Simulation summary

At the PET-OMAD-S (machine-learned potential) level, In₂NbO₈V (Amm2, no. 38) ((1,1) superlattice) shows a bulk modulus B_0 of 75 GPa.
At the PET-OMat-S (machine-learned potential) level, Rb2Pt3Se2S2 (Fmm2) (1 + 1 superlattice) shows a bulk modulus B_0 of 19 GPa.
At the PET-OMat-S (machine-learned potential) level, Al₂In₂NPSb₂ (Pmm2, no. 25) ((1,1) superlattice) shows a bulk modulus B_0 of 60 GPa.
At the PET-OMAD-S (machine-learned potential) level, V6PdPt (Pm-3) (1 + 1 superlattice) shows a bulk modulus B_0 of 214 GPa.
At the SevenNet-0 (machine-learned potential) level, Cr6CuPt (Pm-3) (1 + 1 superlattice) shows a bulk modulus B_0 of 239 GPa.
At the MACE-MPA-0 (machine-learned potential) level, Al₂CaPd₄Sr (Pmm2, no. 25) ((1,1) superlattice) shows a bulk modulus B_0 of 47 GPa.
According to LDA, Cd4CoCu3 (P4/mmm) has a bulk modulus B_0 of 132 GPa.
According to MACE-MPA-0 (machine-learned potential), B₃MoV (Amm2, no. 38) ((1,1) superlattice) has a bulk modulus B_0 of 345 GPa.
According to HSE06, AuPt₂Zn (P4/mmm, no. 123) has a bulk modulus B_0 of 193 GPa.
According to MACE-MPA-0 (machine-learned potential), Ba2SrMgSe4 (P2/m) has a bulk modulus B_0 of 42 GPa.
According to SevenNet-0 (machine-learned potential), FeMnV₄W₂ (Pmm2, no. 25) has a bulk modulus B_0 of 221 GPa.
At the MACE-MPA-0 (machine-learned potential) level, Co₂Cu₂NbTi (P3̄m1, no. 164) shows a bulk modulus B_0 of 161 GPa.